Computed values

According to RPBE//r²SCAN+rVV10, the etch step *Zn + *SH + HCl(g) → *Zn-Cl + H2S(g) (HCl turning SH into H2S; once the site has reacted with 1 HCl) on clean ZnS(110) in the B3 (zinc-blende) structure (A = 1.22 nm² per surface cell) (remark: not checked against measurements) has an adsorption energy of the unreacted molecule (negative = exothermic) of -0.15 eV and an overall reaction energy, separated reactants to separated products of 0.23 eV.

At the HSE06 ΔSCF level, an O atom (bonded to 2 Al at 1.72 to 1.73 Å and 1 In at 2.24 Å; 2.9 Å from the defect's centre; 0.6 Å into the amorphous In3GaZn2O8 from the interface) at an O vacancy (charge 0; 1.2 Å into the amorphous Al2O3 from the interface) in a stack of amorphous In3GaZn2O8 with an amorphous Al2O3 overlayer (remark: atoms' shifts narrowly missed their lab check; one small model of the interface) shows an O 1s core-level shift with respect to the mean binding energy in the interior of a-In3GaZn2O8 without the defect of 0.02 eV.

At the HSE06 on r²SCAN geometries level, a Zn atom (bonded to 4 O; 3.00 Å from the defect) at an O vacancy (charge 0; the missing O was bonded to 2 Ga and 1 Zn; nearest metals Ga at 1.6 Å, Ga at 1.8 Å, Zn at 2.5 Å, Zn at 3.0 Å and Zn at 3.4 Å) in a-Ga-Zn-O (cation ratio Ga:Zn = 1:5) (remark: such values missed their lab check; a learned potential made the glass) shows a ⁶⁷Zn C_Q of -6.7 MHz.

According to r²SCAN+rVV10, Si on Se's site in free-standing monolayer 1T-HfSe2 (remark: such values missed their lab check) has a charge-state transition level (+/2+) referenced to the VBM of 0.33 eV, a charge-state transition level (+/2+) under the CBM of 0.62 eV, an ε(+2/+1) vs. vacuum of -5.57 eV, a charge-state transition level (0/+) referenced to the VBM of 0.52 eV, a charge-state transition level (0/+) under the CBM of 0.43 eV and an ε(+1/0) vs. vacuum of -5.38 eV.

At the r²SCAN+rVV10 on rev-vdW-DF2 geometries level, an ordered monolayer of the thiol C12H26S (R-SH → RS* + ½ H2, R = dodecyl) on bare Al(111) (remark: this kind of calculation missed its lab check) shows a coverage Γ of lowest E per molecule (tested at 3.63, 4.15 and 4.84) of 3.63 molecules/nm².

At the r²SCAN level, Nb on the Zr site next to La on the Zr site in m-ZrO2 (lowest-energy structure taken separately for each charge) (remark: the pair may not be bound; the supercell may bias an open shell's anisotropy; not checked against measurements) shows a lowest principal value of the elastic dipole tensor for q = -2, E_F = E_VBM (positive = expansive) of 12.5 eV, an intermediate principal double-force moment of the defect (elastic dipole, positive = expansive), charge -2, Fermi level at the top of the valence band of 17.6 eV and a largest principal elastic dipole component, q = -2, Fermi level referenced to and set at the VBM (positive sign for lattice dilation) of 25.7 eV.

At the r²SCAN + transition-state theory with a kT/h prefactor level, a regular Si-O bond near the interface of HfO2/nitrided SiO2 on Si(001) (1.4 Å into the amorphous SiO2 from interface 2, the first interface of SiO2 with HfO2, total charge 0, reaction: among the atoms of Si-O + a free H atom, a step that breaks Hf-O and Hf-O and forms Hf-O, Hf-O, Hf-O and O-H) (remark: one path at one site in one model; a more direct path may be much lower; the path may cross electronic states; may include a change elsewhere in the stack; not checked against measurements) shows a log10 k_f (k_f in s⁻¹, ZPE-corrected) at 125 °C of -2.6 and a log10 k_f (k_f in s⁻¹, ZPE-corrected) at 400 °C of 4.0.

According to GGA-PBEsol, Ti diffusing interstitially in In1 P1 (path: the lowest for long-range travel, charge +4) (remark: the same calculation in r2SCAN missed its lab check) has a lowest eigenvalue of the saddle-point elastic dipole tensor relative to the orientation-averaged ground state (positive for lattice expansion) of -0.2 eV, a middle principal value of the elastic dipole difference between the transition state and the orientational average of the ground state, positive for expansion of 2.5 eV and a ΔP_max, largest principal elastic dipole of the transition state after subtracting the orientation-averaged ground-state dipole (positive for dilatation of the crystal) of 2.5 eV.

According to r²SCAN-D4/SMD//B3LYP-D4, the aqueous SiH2(OH)-H + OH⁻ reaction (Si-H bond broken) (3 additional explicit H₂O, etchant at 1 mol L⁻¹, associative reaction path) (remark: this method missed its lab check) has a ΔG‡(25 °C, largest rise from reactants or any earlier minimum) of 55.3 kJ mol⁻¹ and a log10 of the reaction rate per bond in 1/s from the Eyring equation at 25 °C with 1 M etchant of 3.1.

According to r²SCAN-D4//ωB97X-D3(BJ), the gas-phase dissociative electron attachment e⁻ + Cr(CO)4(CNMe) → Cr(CO)3(CNMe)⁻ + CO (CNMe: methyl isocyanide) (remark: not checked against measurements) has a minimum energy thermochemically required for the reaction at 0 K of 0.24 eV.

According to G0W0@ωB97X-D3(BJ)//ωB97X-D3(BJ), gaseous ZrCl2(OMe)2 (name: dichlorodimethoxozirconium) (remark: not checked against measurements) has an electron binding energy of occupied level 13, numbered downward from the highest with degenerate levels taken together of 38.1 eV.

According to HSE06 on r²SCAN geometries, an O atom (bonded to 1 In, 1 Ga and 2 Zn; 3.02 Å from the defect) at an O vacancy with one H 2.2 Å away (charge -1; as H on metal; the missing O was bonded to 2 In and 1 Ga; the metals nearest to the vacant site are In at 1.4 Å, In at 1.9 Å, Ga at 2.9 Å, Zn at 3.0 Å and Ga at 3.1 Å) in amorphous InGaZnO4 of low density (5.53 g/cm³) (remark: such values missed their lab check; a learned potential made the glass; it may ionize in a larger cell; metals trap two of the electrons, and in HSE06 such forms are almost never as stable as charge +1) has a ¹⁷O QCC (C_Q) of -3.65 MHz.

According to rev-vdW-DF2, the cleavage of adsorbed CH3 to adsorbed CH2 plus adsorbed H on Co/Si-terminated CoSi(100) precovered to 6.8 CH3 per nm² (lateral cell area: 1.17 nm²) (remark: not checked against measurements; the layer rearranges into a higher form than its reference, and a lower one may exist) has a surface reaction energy ΔE, each adsorbate in its own cell of 0.33 eV.

At the optB86b-vdW on r²SCAN geometries level, Fe on the N site in N1 V2 (P-31m, no. 162) (most favorable crystallographically distinct site) (remark: not checked against measurements) shows a dissolution energy of Fe with bulk Fe and N2 as reference states of 5.47 eV.

According to r²SCAN+rVV10, the reaction HBr(g) → HBr(surface, split or whole) on initially bare Si(100), with buckled dimers (p(2×2)), after adsorbing 6.8 HBr per nm² (1.18 nm² cell) (remark: this method missed its lab check on metals; a rebuilt layer, which a real surface needn't reach) has an average ΔE of reaction over the coverage range from zero to the present coverage of -1.96 eV and a coverage-averaged reaction energy, 5.1 nm⁻² → this coverage of -0.77 eV.

According to HSE06 on r²SCAN geometries, Hf1 O2 (Pca21, no. 29) (polar o-phase (b < c < a setting), uniaxial tensile stress along [010], lateral stresses relaxed) (remark: the same calculation in r2SCAN missed its lab check) has an ideal tensile strength estimated at the r2SCAN peak strain of 42.3 GPa.

According to RPBE, Ag at the Ir(111)/β-Si3N4(0001) coincidence interface (1.60 nm² of interface per solute atom, surface cell ratio 25:3, relative rotation 30°, residual Si3N4 strain 3.2% / 3.2%) (remark: the same calculation in r2SCAN missed its lab check; an idealized interface, with no sites tried inside the Si3N4; the fracture surfaces are metastable) has a Δ(2γ_int) per solute atom in the Rice-Wang model, solute on the Ir fracture surface (negative = embrittling) of -0.32 eV.

According to LDA on r²SCAN+rVV10 geometries, a shorted capacitor of tetragonal (P42/nmc) ZrO2 (100) between Ta-ended TaN(111) electrodes (8 cation planes thick, clamped to the polar phase's lattice, pseudocubic indices, fourfold axis in the plane along the polar phase's long axis, rock-salt TaN strained to fit the film, abrupt single-domain model) (remark: not checked against measurements; an electrode reconstructed; a band edge may be pinned at the Fermi level) has a magnitude of the out-of-plane electric field in the film of 1.0 MV/cm.

According to RPBE//rev-vdW-DF2, the reaction Ru(chd)(CO)3(g) + Al(C2H5)3(g) → RuAl(s) + chd(g) + 3 C2H4(g) + 3 CO(g) + 3/2 H2(g) (chd: 1,3-cyclohexadiene) (remark: this method missed its lab check, putting depositions too far uphill) has a ΔE_elec of reaction of 3.48 eV, a Gibbs free energy change at 200 °C for gaseous reactants and products each at 1 bar of -1.36 eV, a Gibbs free energy change at 300 °C for gaseous reactants and products each at 1 bar of -2.23 eV and a Gibbs free energy change at 400 °C for gaseous reactants and products each at 1 bar of -3.10 eV.

At the HSE level, interstitial O near SiO2 on polar Al0.25Ga0.75N faces (5.1 Å into the Al0.25Ga0.75N from interface 2, the N face, (000-1), of Al0.25Ga0.75N against SiO2, bonded to 2 Al + 2 Ga at charge +2, bonded to 3 Al at charge -2, Fermi level at the VBM of Al0.25Ga0.75N, against O2 molecules) (remark: one site in one model; not checked against measurements) shows a defect formation energy in charge state 0 of 0.85 eV and a defect formation energy in charge state -1 of 4.11 eV.

At the PBEsol ΔSCF on HSE06 geometries level, an O atom (bonded to 1 H at 0.98 Å, 1 Ga at 1.87 Å, 1 Zn at 2.22 Å and 1 In at 2.30 Å; bonded to the added H; 2.3 Å into the amorphous InGaZn4O7 from the interface) at a Zn vacancy with added H (charge +2; spin moment 1 μB; 2.5 Å into the amorphous InGaZn4O7 from the interface) in a stack of amorphous HfO2 on amorphous InGaZn4O7 (remark: atoms' shifts narrowly missed their lab check; one small model of the interface; the mean of any spin-split line; includes a wider rearrangement of the stack; atoms move off their sites; the passivant doesn't stay bonded at the defect) shows an O 1s core-level shift with respect to the mean binding energy in the interior of a-InGaZn4O7 without the defect of 1.20 eV.

According to GGA-PBEsol, an isolated In adatom on Re(0001) (remark: the same calculation in r2SCAN+rVV10 missed its lab check on metal adatoms) has a ΔE_ads from the free atom (negative = exothermic) of -3.345 eV.

At the PBEsol ΔSCF on r²SCAN+rVV10 geometries level, an O atom (bonded to C and Hf, and to Mo of the surface; one of 3 alike) of intact adsorbed Hf(OiPr)4 on adsorbate-free Mo(110) (surface coverage 0.65 nm⁻²) (remark: not checked against measurements) shows a core-level O 1s binding-energy shift (relative to O bonded to C and Hf in gaseous Hf(OiPr)4, after adding the adsorbate-free surface's work function) of -0.30 eV.

At the HSE level, Mo on the Zr site in orthorhombic perovskite PbZrO3 (Pbam, no. 55) (chemical potentials referenced to the elemental phases) (remark: a hybrid suits this metal reservoir poorly; not checked against measurements) shows a formation energy with the Fermi level at midgap of 4.83 eV, a favoured charge state with the Fermi energy at the middle of the band gap of 2 e, an E_f(q = +2, E_F = E_VBM) of 0.91 eV, an E_f(q = +1, E_F = E_VBM) of 2.93 eV, an E_f(q = 0, E_F = E_VBM) of 5.37 eV and an E_f(q = -1, E_F = E_VBM) of 7.99 eV.